Computed values

hydroxylated monoclinic HfO2(-111), with 2.3 terminal OH and 2.3 bridging OH per nm², reaction O-H* + RuCp2 → O-Ru(C5H5)* + CpH (RuCp2 = bis(cyclopentadienyl)ruthenium), 1.31 nm² cell
functional: HSE06-D3(BJ)//r2SCAN+rVV10
remark: not checked against measurements; the reference surface relaxed to a lower form
energy of the adsorbed products relative to the separated reactants: 0.63 eV
overall reaction energy, separated reactants to separated products: 2.14 eV
overall reaction energy, separated reactants to separated products (annealed surface): 0.75 eV
energy of desorption of the volatile product: 1.51 eV